TiPt$_2$Ga [Pmmn], neutral Ti$_\text{Pt}$ defect, 32-atom cell by r2SCAN+SOC => density of states within about 0.4 eV of the Fermi energy 0.564 states/eV per atom
La$_2$NiN$_2$ [I4/mmm], C$_\text{N}$ defect, 1 in 10 by HSE06 (remark: doubtful: the average over energy may be far from the value at the Fermi level itself, and can even change the other way) => density of states within about 0.4 eV of the Fermi energy 0.230 states/eV per atom